Compound	Space group	Functional	Result	observed
CuAu-ordered CuInTe2	P-4m2	r²SCAN+rVV10	ρ_calc 6.03 g/cm³; ΔE vs. competing phases -24 meV per atom; cohesion energy 3.28 eV atom⁻¹	CuInTe2 (I-42d): cohesive energy 2.78 eV per atom (mass spectrometry); CuInTe2 (chalcopyrite, I-42d): density 6.1 g/cm³
α-Hg(10-10) slab	-	r²SCAN+rVV10	surface energy γ 0.5 J/m2	-